LDA run on NbSnS4 in P2/m (remark: doubtful: it includes the strain energy of another functional's geometry) finished: heat of formation = -0.79 eV atom⁻¹
MACE-MPA-0 (machine-learned potential) run on ScInTa2O8 in Cm finished: heat of formation = -2.81 eV atom⁻¹
revPBE+D3(BJ) run on Mg2SiGeO6 in R3 (remark: doubtful: the cell isn't fully relaxed) finished: heat of formation = -2.40 eV atom⁻¹
MACE-MPA-0+D3(BJ) (machine-learned potential) run on Sn3SiO8 in C2/m finished: heat of formation = -2.11 eV atom⁻¹
rev-vdW-DF2 run on HfTiN2Cl2 in Pmm2, free-standing 2D crystal, 1 layer (remark: doubtful: it includes the strain energy of another functional's geometry) finished: heat of formation = -1.86 eV atom⁻¹
PBEsol+D3(BJ) run on In4GaSb3As2 in Cm finished: heat of formation = -0.06 eV atom⁻¹
PBE+D3(BJ) run on ZrSn3Se7S in Cm finished: heat of formation = -0.60 eV atom⁻¹
PBE run on Cs3RbPt2Cl12 in P-4m2 finished: heat of formation = -1.31 eV atom⁻¹
PET-MAD-S 1.6+D3(BJ) (machine-learned potential) run on SnSSe in C2/m, free-standing 2D crystal, 1 layer finished: heat of formation = -0.44 eV atom⁻¹
PBEsol run on YCo2Ge2 in I4/mmm finished: heat of formation = -0.68 eV atom⁻¹
MACE-MPA-0 (machine-learned potential) run on In2CO in R3m finished: heat of formation = -0.15 eV atom⁻¹
PBEsol run on ordered Sn0.5Si0.5O2 in Cmmm finished: heat of formation = -2.12 eV atom⁻¹
PBEsol run on Lu4Ag2LiCuS8 in Cm finished: heat of formation = -1.49 eV atom⁻¹
PBE run on calcium nitride fluoride in R-3m finished: heat of formation = -2.05 eV atom⁻¹
PBE+rVV10L run on W2TiMoSe8 in Pmm2 (remark: doubtful: it includes the strain energy of another functional's geometry) finished: heat of formation = -0.66 eV atom⁻¹
r²SCAN run on ordered Al1.5Ga0.5O3 in R3 (remark: doubtful: it includes the strain energy of another functional's geometry) finished: heat of formation = -3.05 eV atom⁻¹
RPBE run on Zr4Te3SSe4, free-standing 2D crystal (remark: doubtful: it includes the strain energy of another functional's geometry) finished: heat of formation = -1.19 eV atom⁻¹
revTPSS run on Ge3Si7 in Imm2 (remark: doubtful: it includes the strain energy of another functional's geometry) finished: heat of formation = 0.01 eV atom⁻¹
vdW-DF-cx run on VSe2 in P-3m1 (remark: not the ground state; doubtful: it includes the strain energy of another functional's geometry) finished: heat of formation = -0.73 eV atom⁻¹
PBE run on GeWO5 in Pmc2_1 finished: heat of formation = -1.76 eV atom⁻¹
SevenNet-0+D3(BJ) (machine-learned potential) run on Hf2TiSnO8 in Immm finished: heat of formation = -3.01 eV atom⁻¹
PBE run on PbGeO4 in Cmmm finished: heat of formation = -1.11 eV atom⁻¹
PBE+D3(BJ) run on LuNbS6 in Pm, free-standing 2D crystal, 1 layer finished: heat of formation = -1.08 eV atom⁻¹
PBE+D3(BJ) run on KB3H3 in Fm-3m (remark: doubtful: it includes the strain energy of another functional's geometry) finished: heat of formation = -0.30 eV atom⁻¹
PBEsol run on Cr2ReMoO12 in Pm (remark: doubtful: it includes the strain energy of another functional's geometry) finished: heat of formation = -1.61 eV atom⁻¹
MS2 run on Al4TeSeO2, sheet (remark: doubtful: it includes the strain energy of another functional's geometry) finished: heat of formation = -1.29 eV atom⁻¹
rev-vdW-DF2 run on KTl2Li3I3Br3 in Cm (remark: doubtful: it includes the strain energy of another functional's geometry) finished: heat of formation = -1.42 eV atom⁻¹
PBEsol run on ordered In0.875Al0.125N in P-42m (remark: doubtful: it includes the strain energy of another functional's geometry) finished: heat of formation = -0.20 eV atom⁻¹
PBEsol run on GaTe in I4/mcm finished: heat of formation = -0.20 eV atom⁻¹ [measured: GaTe (C2/m): formation enthalpy -78.8 kJ/mol (298 K, calorimetry)]
LAK run on TiGeO4 in I4_1md (remark: doubtful: it includes the strain energy of another functional's geometry) finished: heat of formation = -2.60 eV atom⁻¹
PBEsol run on PdNiGeSi in Pmc2_1 finished: heat of formation = -0.50 eV atom⁻¹
PET-MAD-S 1.6 (machine-learned potential) run on Hf2Zr2CN3 in R-3m finished: heat of formation = -1.76 eV atom⁻¹